Computed values

TASK predicts that As on Ga's site with added H near the interface of Al2O3 on As-terminated In0.5Ga0.5As(001) (5.5 Å deep in In0.5Ga0.5As, interface 1, top As-terminated In0.5Ga0.5As(001)/Al2O3 interface) (remark: one site in one model; the passivant doesn't stay bonded at the defect; the same calculation in HSE06 missed its lab check) has a Fermi level position above the In0.5Ga0.5As VBM where the stable charge state changes between +1 and -1 of 0.61 eV.
HSE06 gives Ga substituting for As near the pseudomorphic In0.5Ga0.5As/InP(001) interface (1.0 angstroms inside the In0.5Ga0.5As from interface 1, at a site with 1 Ga and 3 In bonds) (remark: one site in one model; not converged with the cell's size; this method missed its lab check) a Fermi level position above the In0.5Ga0.5As VBM where the stable charge state changes between 0 and -1 of 0.47 eV, a trap depth below the In0.5Ga0.5As conduction band edge, 0/-1 transition of 0.04 eV, a Fermi level position above the InP VBM where the stable charge state changes between 0 and -1 of 0.94 eV and a trap depth below the InP conduction band edge, 0/-1 transition of 0.38 eV.